DFT results

tetragonal zinc aluminum telluride (ZnAl2Te4) [I-4]
functional: Boltzmann equation in r²SCAN
ratio of coherence conductivity κc to total lattice thermal conductivity κL at 300 K (BTE with the r2SCAN functional): 0.59 %
κph anisotropy ratio (max/min, 300 K, r2SCAN-BTE): 1.10
smallest principal value of the lattice thermal conductivity tensor at 300 K calculated with the r²SCAN functional: 6.01 W/(m K)
r2SCAN BTE mode-averaged phonon linewidth normalized by frequency at 300 K: 0.73 %
r2SCAN BTE lattice thermal conductivity at 300 K, averaged over x, y and z: 6.21 W/(m K)

monoclinic Ba2SrUO6 [P21/c]
functional: Boltzmann equation in r²SCAN
ratio of coherence conductivity κc to total lattice thermal conductivity κL at 300 K (BTE with the r2SCAN functional): 19.18 %
κph anisotropy ratio (max/min, 300 K, r2SCAN-BTE): 1.14
300 K lattice thermal conductivity (LTC) in the lowest-κ direction from r2SCAN Boltzmann transport calculations: 1.63 W/(m K)
r2SCAN BTE mode-averaged phonon linewidth normalized by frequency at 300 K: 4.26 %
isotropic average of the lattice thermal conductivity at 300 K at the r2SCAN level: 1.73 W/(m K)